Formula, System, Theory, Remark, Result
vapor-phase ligand metathesis of CoCl2 with Si2H6 giving CoHCl and SiH3SiH2Cl, -, CCSD(T)//ωB97X-D3(BJ), "not checked against measurements; the saddle lies below the separated products; its basis overbinds saddles with such heavy atoms, so the barrier is probably too low", transition-state enthalpy relative to the free reactants at 298 K for the quartet pathway 46.6 kJ mol⁻¹
gas-phase abstraction reaction of O atoms with Sn(CH3)4 to give Sn(CH2)(CH3)3 and OH, -, PW6B95-D3(BJ)//ωB97X-D3(BJ), the same calculation in ωB97M-V missed its lab check on activation energies, transition-state enthalpy relative to the separated reactants at 298 K for the triplet pathway 6.8 kJ mol⁻¹
vapor-phase ligand metathesis of PtF6 with Ga(CH3)3 giving Pt(CH3)F5 and Ga(CH3)2F, -, r2SCAN-D4//ωB97X-D3(BJ), not checked against measurements; a far lower saddle may exist; strong spin-orbit coupling is left out, transition-state enthalpy relative to the separated reactants at 298 K for the triplet pathway -178.0 kJ mol⁻¹
gas-phase insertion reaction of SiHCl with Si(CH3)4 giving CH3SiHClSi(CH3)2CH3, -, PBE0-D3(BJ)//ωB97X-D3(BJ), the same calculation in ωB97M-V missed its lab check on activation energies, ΔH‡(298 K) relative to separated reactants on the singlet surface 44.8 kJ mol⁻¹
gas-phase formation of W(OH)4F2 and HF from W(OH)3F3 and H2O by protonolysis, -, CCSD(T)//ωB97X-D3(BJ), "the same calculation in ωB97M-V missed its lab check on activation energies; its basis overbinds saddles with such heavy atoms, so the barrier is probably too low", ΔH‡(298 K) relative to separated reactants on the singlet surface 50.9 kJ mol⁻¹
Co(tmeda)Cl2 + OH → Co(CH3N(CH3)CH2CHN(CH3)CH3)Cl2 + H2O (gas-phase abstraction), tmeda: tetramethylethylenediamine, ωB97M-V//ωB97X-D3(BJ), "this method missed its lab check on activation energies; spin-contaminated; part of the path wasn't followed, so the barrier may be higher; a far lower saddle may exist", transition-state enthalpy relative to the separated reactants at 298 K for the triplet pathway 4.7 kJ mol⁻¹
the gas-phase ligand exchange In(CH3)3 + SnCl4 → In(CH3)2Cl + Sn(CH3)Cl3, -, r2SCAN-D4//ωB97X-D3(BJ), not checked against measurements, ΔH‡(298 K) relative to separated reactants on the singlet surface 3.0 kJ mol⁻¹
gas-phase ligand exchange AlH(CH3)2 + Si(CH3)3(N(CH3)2) → AlH(N(CH3)2)(CH3) + Si(CH3)4, -, ωB97M-V//ωB97X-D3(BJ), not checked against measurements, ΔH‡(298 K) relative to separated reactants on the singlet surface 54.4 kJ mol⁻¹